Calculations on an In atom (neighbours O at 2.02, 2.05, 2.12 and 2.22 Å; nearest metal Zn at 3.28 Å; 3.05 Å from the defect) at an O vacancy (charge +2; the missing O was bonded to 3 In and 1 Ga; nearest metals In at 2.1 Å, Ga at 2.3 Å, In at 2.5 Å, In at 3.0 Å and Ga at 3.3 Å) in InGaZnO4 in the amorphous phase with HSE06 ΔSCF on r2SCAN geometries (remark: not checked against measurements; a learned potential made the glass; includes a lasting rearrangement of the glass; without the cell's charged background, about 0.2 eV higher per unit of positive charge) yield a core-electron binding energy shift ΔCEBE of In 3d from the In mean in the defect-free film of 0.47 eV.